| Compound | Symmetry | Case | Functional | Result |
|---|---|---|---|---|
| Cr$_3$TaCN$_3$ | P3m1 | boron at the carbon position (B$_\text{C}$), 1 of 4 replaced | DFT (PBEsol) | near-Fermi-level density of states (DOS, window half-width ≈ 0.4 eV) 0.506 states/eV per atom |
| Zn$_6$SeTe$_5$ | P3m1 | antimony at the tellurium position (Sb$_\text{Te}$) (site 4 of 5), doped with 6.67% antimony | DFT (PBEsol) | a-axis lattice constant 4.218 Å; c 21.00 Å; ⟨d⟩ from the doped site to its 4 NNs 2.567 Å; volume change per atom -0.267 % |